Computed values

The ligand transfer O* + Hacac → O-H* + acac*, which hands acac to a top W atom (originally bonded to 5 O) on clean m-WO3(001) (1.08 nm² cell) was studied in r2SCAN+rVV10 (remark: its electronic state is in doubt; the saddle covers only part of the step; the saddle may be that of another motion), where its r(O-W) at the TS, bond formed equals 2.20 Å, its r(H-O) at the TS, bond formed equals 0.98 Å, its r(H-O) at the TS, bond broken equals 3.44 Å and its lower bound on the magnitude of the transition-state imaginary frequency equals 812 cm-1.